intermetallic Ta4Mo [I4/m, No. 87] | PBEsol+DMFT | computed electronic band gap: 0.00 eV
ScAlO3 [R-3] | DFT-PBEsol | stiffness matrix element C33: 326.5 GPa | stiffness matrix element C44: 106.9 GPa | ν (Hill average): 0.293 | longitudinal sound velocity v_l (polycrystalline): 9.288 km/s | aggregate shear-wave velocity V_S: 5.022 km/s | Debye temperature Θ_D from the average sound velocity: 773.8 K [measured: ScAlO3 (perovskite, Pnma): longitudinal speed of sound 10.08 km/s (isotropic aggregate value), transverse speed of sound 5.72 km/s (isotropic aggregate)]
MgBe3H4F4 [C2] | DFT-PBEsol | effective mass of electrons: 0.81 m0
CdPb2SeTe2 [I-4m2, No. 119] | DFT (LDA) | lowest q = 0 optical phonon frequency ν_opt (minus sign if imaginary): -31.22 cm-1